1. Pt4AgTi4Cu intermetallic (space group Pmm2): MACE-MPA-0 (machine-learned potential) (remark: doubtful: the cell and its end members may not have kept one structure) Pt4AgCu5–Pt4AgTi5 mixing energy (Pmmm endmembers as reference) -40.84 meV/atom
2. Pt4AgTi3Cu2 intermetallic (space group Pmmm): r²SCAN (remark: doubtful: the cell and its end members may not have kept one structure) Pt4AgCu5–Pt4AgTi5 mixing energy (Pmmm endmembers as reference) -102.0 meV/atom